First-principles data

| crystal | case | method | shortest nonbonded distance from adsorbate Si to surface H [Å] |
|---|---|---|---|
| SiH2(NMe2)2 adsorbed on Si(100)-(2×1), with one H on each dimer atom | molecular adsorbate, areal density 0.85 nm⁻² | r2SCAN+rVV10 | 2.88 |